DFT results

formula & symmetry & theory & basal-plane resistivity scaling figure of merit (ρ$_{0λ}$) [10⁻¹⁶ Ω m²] & product of resistivity and electron mean free path along the c direction [10⁻¹⁶ Ω m²] \\
\hline
Ru$_2$CuAl & P4mm, no. 99 & r2SCAN & 19.81 & 28.68 \\